DFT results

At the r²SCAN+D3(BJ) level, the (100) surface of monoclinic Hf₂Mo₃Ge₄ (P2₁/c) (d_slab = 12.8 Å) shows a work function of 4.55 eV.

According to HSE06, a (001) film of LaZn2In (about 8 Å thick (on the ordered crystal's own axes), with Cd for the outermost In) has a work function of 3.62 eV.

According to vdW-DF-C09, the (110) surface of monoclinic La₄Pd₂Sn₅ (C2/m) (d_slab = 8.6 Å) has a work function of 3.53 eV.

According to PBEsol, the (100) surface of orthorhombic In₃AsS₂ (Immm) (d_slab = 7.9 Å) (remark: doubtful) has a work function of 4.57 eV.

According to optB88-vdW, the (110) surface of Au3In2Bi2 (C2/m) (12.2 Å film) (remark: doubtful: the cells may differ in a second way, such as a distortion that only some of them made, so their differences needn't come from the stated change) has a work function of 4.12 eV.

According to PBEsol, the (010) surface of orthorhombic Ga (Cmcm) (d_slab = 4.0 Å) has a work function of 4.47 eV. Experimentally, Ga (phase not stated) has a work function of 4.2 eV (polycrystal or average over low-index faces).

At the r²SCAN+D3(BJ)-ATM+SOC level, a sheet of monoclinic Mo₂ReS₅Te (Cm) (2L) (remark: doubtful) shows a work function of 4.73 eV.

At the MS1 level, the (100) surface of Pt10GeSi4 (C2/m) (10.2 Å film) shows a work function of 5.34 eV.